Simulation summary

Task: estimate the HSE06-D3(BJ)//r²SCAN+rVV10 result for the etch step (*GeH)(*Si)2Si(OH) + HF(g) + H2O(g) → (*GeH)(*Si)SiF(OH) + *SiH + H2O(g) (HF breaking the Si-Si back bond, with H2O as the proton's relay) on OH/H-terminated Si$_{0.5}$Ge$_{0.5}$(100) (OH on Si and H on Ge in each dimer, alternating sides of the row) (at the Si that starts bonded to O at 1.66, Si at 2.35, Si at 2.36 and Ge at 2.47 Å, whose 2.35 Å bond breaks, 1.22 nm² cell) (remark: not checked against measurements; one random arrangement of the alloy; other bonds change too).
Answer: reaction energy (from the separated reactants to the separated products) -0.60 eV and reaction energy (from the separated reactants to the adsorbed products, before desorption) -1.03 eV